Calculated properties

| Crystal | Space group | Case | Theory | Remark | Result |
|---|---|---|---|---|---|
| rutile GeO2 | P42/mnm | P on Ge's site, charge +1, no free-carrier scattering, 1e20 defects/cm³, averaged over directions | PBEsol (partly with r2SCAN force constants) + T-matrix and Boltzmann transport | the same calculation in r2SCAN missed its lab check on dopants that give free carriers; the defect's scattering is probably a little low | lattice thermal conductivity at 300 K with a boundary scattering length of 20 nm 12.5 W/m-K; lattice thermal conductivity at 300 K with a boundary scattering length of 100 nm 22.0 W/m-K; lattice thermal conductivity at 300 K with a boundary scattering length of 1000 nm 32.9 W/m-K |
| amorphous SiO2 with 4.1 OH per nm² | - | reaction O-H* + PH3 → O-PH2* + H2, 1.45 nm² cell | r2SCAN+rVV10 | this method missed its lab check on barriers; one patch of a glass that a learned potential made; the slab has a lower form | energy barrier with respect to the adsorbed state 2.99 eV; E_TS − E(separated reactants) 2.51 eV |
| step NH₃* + I* → NH₂* + HI* on NbSi₂(10-12) with Si termination | - | - | optB88-vdW//rev-vdW-DF2 | not checked against measurements | reaction energy at infinite separation of the adsorbed species 0.91 eV |
| pair of neutral K and Lu atoms in vacuum | - | spin treatment: unrestricted, state: lowest found | scalar-relativistic CCSD(T) | unlike r2SCAN's | net number of unpaired electrons at 1.1 Å 2; net number of unpaired electrons at 1.2 Å 2; net number of unpaired electrons at 1.3 Å 2; net number of unpaired electrons at 1.4 Å 2 |
| gaseous XeF4 | - | name: xenon tetrafluoride | ωB97M-V//ωB97X-D3(BJ) | not checked against measurements | ionisation energy (vertical) 13.14 eV; adiabatic ionization energy 12.47 eV; vertical electron affinity 1.60 eV |
| gas-phase dissociative ionization e⁻ + As(NMe2) → As⁺ + NMe2 + 2 e⁻ | - | - | r2SCAN-D4//ωB97X-D3(BJ) | not checked against measurements; a ground state's spin is unsure; an atom's spin-orbit lowering may be too small | thermodynamic threshold (T = 0 K) 12.12 eV |
| CuAl2 | I4/mcm | free-standing 0.71 nm thick (110) film, 7 atomic layers, both faces Al-terminated and cut 0.77 Å above the next Cu layer, 300 K, current along [1-1-1] | DFT (r2SCAN) | not checked against measurements | ballistic conductance per unit width G/W 9.53 G₀/nm; area-normalized ballistic conductance 1.05 ×10¹⁵ S/m²; (G_bal/A)/(G_bal/A)_bulk 1.09; conductivity relative to bulk at the same constant relaxation time 1.01 |
| gas-phase ion-pair formation e⁻ + Zr(NH2)3(NMe2) → Zr(NH2)2(NMe2)⁺ + NH2⁻ + e⁻ | - | - | r2SCAN-D4//ωB97X-D3(BJ) | not checked against measurements | thermodynamic threshold (T = 0 K) 8.99 eV |
| solid Fe(C8H7F3NOS)2(OtBu) (C8H7F3NOS has SMILES Cc1nc(C=C([O-])C(F)(F)F)sc1C) | - | molecular crystal, space group P-1, 2 formula units per primitive cell | rev-vdW-DF2 | - | average Fe–O bond length 1.911 Å; average Fe–N bond length 2.199 Å; nearest F–H distance between neighboring molecules 2.26 Å; nearest S–H distance between neighboring molecules 2.82 Å; nearest C–H distance between neighboring molecules 2.73 Å; nearest Fe–S distance between neighboring molecules 4.01 Å |
| β-Si3N4 | P63/m | interstitial N, charge +2, spin 1/2, about Cs symmetry, nucleus: N with 3 Si at 1.67 to 1.74 Å, 2.57 Å from the atom with the most spin | hybrid DFT (HSE06) | - | ¹⁴N principal hyperfine coupling constant (smallest in magnitude) 6.36 MHz; ¹⁴N A-tensor eigenvalue of intermediate magnitude 6.54 MHz; ¹⁴N HFC tensor principal value of greatest magnitude 19.2 MHz; core spin-polarisation contribution to the ¹⁴N Fermi contact term -4.09 MHz |
| an extra Mo atom in organosilicate glass (SiCOH) with two methyl groups to three Si | - | mean over cells' lowest sites | DFT (r2SCAN) | not checked against measurements; the glass is a bond-switching model | (+1/+2) defect level above the top of the valence band 1.72 eV; (0/+1) defect level above the top of the valence band 3.61 eV |
| CH₄* → CH₃* + H* on Co/Si-terminated CoSi₂(110) | - | - | optB88-vdW//rev-vdW-DF2 | not checked against measurements | reaction energy at infinite separation of the adsorbed species 0.09 eV |
| pristine Mo(110) | - | reaction Mo(MeCp)(CO)2(NO) → O* + C8H7MoNO2* (Mo(MeCp)(CO)2(NO) = dicarbonyl(methylcyclopentadienyl)(nitrosyl)molybdenum) at a full inhibitor layer of bis(dimethylamino)dimethylsilane (bound by SiMe2(NMe2)2 → SiC6H17N2* + ½ H2; 2.0 per nm²), less one molecule per cell,, 1.54 nm² supercell | optB88-vdW//r2SCAN+rVV10 | not checked against measurements | adsorbed-product state energy with respect to the isolated reactants -9.82 eV |
| L12 Pd₃Sn | - | cell and coordinates from the r²SCAN meta-GGA | r2SCAN + spin-orbit coupling | - | ρ₀λ figure of merit in the constant-mean-free-path approximation 46.0 ×10⁻¹⁶ Ω m² |
| reaction Ni(iPr-amd)* → Ni* + iPr-amd* on Ni/Si-terminated NiSi(111) | - | iPr-amd: N,N'-diisopropylacetamidinate | rev-vdW-DF2 | this method puts whole depositions too far uphill | reaction energy at infinite separation of the adsorbed species -0.06 eV |
| WCl₆ adsorbed on OH-terminated amorphous HfO₂ (6.7 OH nm⁻²) | - | not dissociated, surface concentration 0.84E14 cm-2 | RPBE-D3//r2SCAN+rVV10 | not checked against measurements; one small patch, and a learned potential made the glass; at best metastable, as a reacted form is lower in r2SCAN+rVV10; a bond of the surface opens | ΔE_ads (negative means binding) -0.84 eV |
| wurtzite Al0.67Sc0.33N with Y on 8.33% of the cation sites | - | (0001) film at -2% biaxial strain, one quasi-random Al28Sc16Y4N48 cell | DFT (LDA) | not checked against measurements | longitudinal wave velocity along the c axis at constant electric displacement 8.40 km s⁻¹ |
| 3C polytype of SiC (F-43m) with aluminum substituting for 3.7% of the carbon at a dopant density of 1.8×10²¹ cm⁻³ | - | neutral dopants arranged periodically, fixed undoped r2SCAN cell, without spin-orbit interaction | LAK on r2SCAN geometries | not checked against measurements | total magnetization per dopant atom 0.98 Bohr magnetons; Al magnetic moment 0.15 Bohr magnetons; magnetic moment μ_NN on the neighbors of Al 0.21 Bohr magnetons |
| amorphous-phase TiO₂ | - | reaction Ti-O + H2O → Ti-OH + H-O of one molecule with one Ti-O bond, in the pre-reaction complex at one representative 2.02 Å Ti–O bond, attacked Ti coordinated by 6 O, leaving O by 3 Ti at 101° and 138° to that bond | r2SCAN+rVV10 | a learned potential made the glass; other bonds change too | Ti–O distance (attacked atom to leaving atom) 2.11 Å; separation between the Ti under attack and the incoming molecule's O 2.63 Å; internuclear distance r from the transferred H to the O of the attacking molecule 1.04 Å; distance of the transferred hydrogen atom from the leaving oxygen atom 3.24 Å |
| amorphous In-Zn-O with In:Zn = 2:1 | - | O atom (bonded to 2 In and 2 Zn; 2.75 Å from the defect) at an O vacancy holding one H (charge +1; as H on metal; the missing O was bonded to 3 In and 1 Zn; nearest metals Zn at 2.2 Å, In at 2.2 Å, In at 2.3 Å, In at 2.3 Å and Zn at 3.4 Å) | LAK on r2SCAN geometries | such values missed their lab check; a learned potential made the glass | ¹⁷O C_Q -2.80 MHz |
| dissociation of adsorbed SiCl₃CH₃ into adsorbed CH₃ and SiCl₃ on Si-terminated C49 TiSi₂(021) (lattice parameters a < c < b) | - | - | harmonic transition-state theory on RPBE//rev-vdW-DF2 | - | log10 of the site-normalized backward rate constant in s⁻¹ at unit coverages, 300 °C -7.5; common logarithm of the reaction probability per molecule striking the surface from the gas at 300 °C -24.7 |
| Si(100)-(2×1), with one H on each dimer atom | - | C atom (in CH3; bonded to 3 H, and to Si of the surface; one of 2 alike) of reacted InMe3 (split into CH3In (on Si) and 2 × CH3 (on Si)), coverage 0.85 per nm² | PBEsol ΔSCF on r2SCAN+rVV10 geometries | its lab check passed, but had no case like this; other products may be lower | C 1s BE (vs. E_vac of the adsorbate-free surface, one-point calibration to experiment) 288.91 eV |
| adsorbed Ta(CH₃O)₄ on Si-terminated TaSi₂(10-12) | - | - | optB88-vdW//rev-vdW-DF2 | the same calculation in rev-vdW-DF2 missed its lab check | ΔE_f [Ta(s), CH₄(g), H₂O(g), H₂(g) reference] -0.81 eV |
| breaking of the silicon-silicon bond in SiH₂F-SiH₃ (a molecular model of silicon) by the F⁻ ion in water | - | extra explicit waters: 3, etchant: 1 M, mechanism: associative | r2SCAN-D4/SMD//B3LYP-D4 | this method missed its lab check | reactant-complex free energy at 25 °C, referenced to the free reactants 23.7 kJ mol⁻¹; relative Gibbs energy of intermediate 1 (adduct, 25 °C, separated reactants = 0) 0.1 kJ mol⁻¹; ΔG‡ of TS2 (Si–Si scission, 25 °C) measured from the separated reactants 58.6 kJ mol⁻¹; Gibbs free energy change at 25 °C from the separated reactants to the second intermediate, with the bond broken and a new group bonded to the central atom 53.0 kJ mol⁻¹; Gibbs free energy change ΔG from the free reactants to the 3rd intermediate (bond broken, central atom bearing a new group) at 25 °C 44.8 kJ mol⁻¹; ΔG(TS4) vs. separated reactants (2 H transfers, 25 °C) 39.6 kJ mol⁻¹ |
| Ni₄Au₂Si₇ | C2/m | crystal structure from r²SCAN, cell edges b, c, a in order of increasing length | LAK | - | Fermi velocity averaged over the Fermi surface 8.42 ×10⁵ m/s |
| initially clean (100) surface of MgO after 0.7 O per nm² have each been replaced by 2 Cl | - | reaction O(surface) + Cl2(g) → 2 Cl(surface) + 1/2 O2(g), 1.41 nm² surface cell | RPBE//r2SCAN+rVV10 | not checked against measurements | ΔE_r averaged over coverage from 0 to this value 0.12 eV |
| gas-phase dissociation SnMe2Br → SnMe2 + Br | - | - | B2GP-PLYP-D3(BJ)//ωB97X-D3(BJ) | not checked against measurements | bond dissociation energy at 0 K 2.44 eV |
| transition state of the gas-phase reaction Hf(MeCp)2(CH3)2 + HOSiH2OSiH2OH → Hf(OSiH2OSiH2OH)(MeCp)(CH3)2 + MeCpH | - | singlet path, step 1 of 2; path: direct proton transfer from the second OH; second reactant: a molecular model of a pair of neighbouring silanols; surface modeled: silica; MeCpH: 1-methylcyclopentadiene | ωB97X-D3(BJ) | - | distance between the Hf and O atoms that become bonded in the reaction 2.39 Å; Mayer bond index of the Hf-O bond that the reaction creates 0.35; distance between the H and C atoms that become bonded in the reaction 1.33 Å; Mayer bond index of the H-C bond that the reaction creates 0.55; distance between the H and O atoms that become bonded in the reaction 3.26 Å; Mayer bond index of the H-O bond that the reaction creates 0.00 |
| adsorbed Ru monomer on Cu(110) stretched biaxially by 3% | - | - | RPBE | not checked against measurements; the adatom is metastable, as it's lower once it enters or rearranges the surface | activation energy for adatom hopping along the easiest direction 0.365 eV; hopping diffusion barrier along the second easiest direction 1.546 eV; E_a (exchange mechanism, adatom with surface atom) 0.327 eV |
| Cu2O | Pn-3m | interstitial Cl | r2SCAN with HSE06 band edges | a lower state may be missing | max. stable charge state q 0.00 e; lowest stable defect charge state -1 e |
| Si(001)-(2×1) with all other surface sites capped by H | - | reaction Si2H6(g) → SiH3* + SiH3* (dissociative adsorption; SiH3 goes to the P atom and SiH3 to the Si atom) at the two atoms of one dimer (bare Si and bare P), 2.36 nm² surface cell | r2SCAN+rVV10 | not checked against measurements | E_ads before reaction (negative = bound) -0.40 eV; E_rxn (product vs. separated reactants) -0.89 eV |
| transition state of the gas-phase silylation Cu(iPr-amd) + SiH4 → Cu(SiH3) + HiPr-amd | - | singlet path; HiPr-amd: N,N'-diisopropylacetamidine, iPr-amd: N,N'-diisopropylacetamidinate | ωB97X-D3(BJ) | - | forming H–N bond length 1.50 Å; Mayer bond order of the developing hydrogen–nitrogen bond 0.22 |